{"formula": "nickel scandium oxide (NiScO3)", "sg": "No. 63", "xc": "r2SCAN+U", "E_form [eV atom⁻¹]": -2.34}
{"formula": "BiFO2Pb", "sg": "No. 2", "xc": "r2SCAN", "E_form [eV atom⁻¹]": -1.67}
{"formula": "Br2IV", "sg": "No. 63", "xc": "r2SCAN+rVV10", "E_form [eV atom⁻¹]": -0.98}
{"formula": "calcium magnesium rhodium hydride (CaMgRhH5)", "sg": "No. 105", "xc": "r2SCAN", "E_form [eV atom⁻¹]": -0.51}
{"formula": "cesium aluminum chloride (CsAlCl4)", "sg": "No. 88", "xc": "r2SCAN+rVV10", "E_form [eV atom⁻¹]": -2.12}
{"formula": "TlAgCd2S4", "sg": "P-42c", "xc": "r2SCAN+rVV10", "E_form [eV atom⁻¹]": -0.48}
{"formula": "lithium barium niobium selenide (LiBaNbSe4)", "sg": "No. 82", "xc": "PBE", "E_form [eV atom⁻¹]": -1.22}
{"formula": "manganese niobium sulfide (MnNbS3)", "sg": "No. 155", "xc": "r2SCAN+rVV10", "E_form [eV atom⁻¹]": -1.07}
{"formula": "AsCdGeP", "sg": "No. 24", "xc": "r2SCAN", "E_form [eV atom⁻¹]": -0.15}
{"formula": "intermetallic KPt2Al3", "sg": "No. 164", "xc": "r2SCAN", "E_form [eV atom⁻¹]": -0.70}
{"formula": "sodium chromium titanium oxide (Na3Cr3Ti2O10)", "sg": "No. 8", "xc": "r2SCAN+U", "E_form [eV atom⁻¹]": -2.61}
{"formula": "intermetallic Li2IrCuZn2", "sg": "No. 156", "xc": "r2SCAN", "E_form [eV atom⁻¹]": -0.23}
{"formula": "intermetallic Sc5Ir13Pt2", "sg": "No. 123", "xc": "r2SCAN", "E_form [eV atom⁻¹]": -0.71}
{"formula": "Fe4O11P2", "sg": "No. 2", "xc": "PBE", "E_form [eV atom⁻¹]": -1.68}
{"formula": "lead copper fluoride (Pb2Cu2F15)", "sg": "No. 2", "xc": "PBE", "E_form [eV atom⁻¹]": -1.47}
{"formula": "ytterbium nickel hydride (YbNi2H6)", "sg": "No. 191", "xc": "r2SCAN", "E_form [eV atom⁻¹]": -0.37}